When Cl₄GaLi (I4̄) is calculated with r2SCAN+rVV10, the absolute value of the nuclear quadrupole coupling constant of gallium is 0.468 MHz, the highest nuclear quadrupole resonance frequency of gallium is 0.234 MHz, the main component Vzz of the EFG tensor at Cl is 17.2 ×10²¹ V/m², the asymmetry parameter of the electric field gradient at Cl is 0.25, the absolute value of the nuclear quadrupole coupling constant of chlorine is 33.9 MHz and the highest nuclear quadrupole resonance frequency of chlorine is 17.1 MHz. We ran r²SCAN on La2Cu2In (Cmmm) and found that its absolute value of the nuclear quadrupole coupling constant of copper is 35.9 MHz, its highest nuclear quadrupole resonance frequency of copper is 18.3 MHz, its main component Vzz of the EFG tensor at In is 10.7 ×10²¹ V/m², its asymmetry parameter of the electric field gradient at In is 0.32, its absolute value of the nuclear quadrupole coupling constant of indium is 200 MHz and its highest nuclear quadrupole resonance frequency of indium is 33.1 MHz. We ran r²SCAN on AsIn₂Pt₈ (P4/mmm) and found that its absolute value of the nuclear quadrupole coupling constant of arsenic is 17.9 MHz and its highest nuclear quadrupole resonance frequency of arsenic is 8.95 MHz. When As₃Sc₄ (I4̄3d) is calculated with r²SCAN, the absolute value of the nuclear quadrupole coupling constant of arsenic is 48.2 MHz and the highest nuclear quadrupole resonance frequency of arsenic is 24.1 MHz. We ran r2SCAN+rVV10 on Nb₂NiS₂Se₄ (C2/m) and found that its absolute value of the nuclear quadrupole coupling constant of niobium is 33.1 MHz, its highest nuclear quadrupole resonance frequency of niobium is 5.37 MHz, its main component Vzz of the EFG tensor at S is -0.96 ×10²¹ V/m², its asymmetry parameter of the electric field gradient at S is 0.85, its absolute value of the nuclear quadrupole coupling constant of sulfur is 1.61 MHz and its highest nuclear quadrupole resonance frequency of sulfur is 0.898 MHz. When NiRe2O8 (C2/m) is calculated with r2SCAN+U+rVV10, the absolute value of the nuclear quadrupole coupling constant of rhenium is 370 MHz and the highest nuclear quadrupole resonance frequency of rhenium is 98.0 MHz. We ran r²SCAN on O₆SnSr₂Ti (C2/m) and found that its absolute value of the nuclear quadrupole coupling constant of titanium is 2.02 MHz, its highest nuclear quadrupole resonance frequency of titanium is 0.429 MHz, its main component Vzz of the EFG tensor at Sn is 0.63 ×10²¹ V/m² and its asymmetry parameter of the electric field gradient at Sn is 0.43. We ran r2SCAN+rVV10 on Cs2Ag2ZrTe4 (C222) and found that its absolute value of the nuclear quadrupole coupling constant of zirconium is 0.346 MHz, its highest nuclear quadrupole resonance frequency of zirconium is 0.095 MHz, its main component Vzz of the EFG tensor at Te is 15.6 ×10²¹ V/m² and its asymmetry parameter of the electric field gradient at Te is 0.74.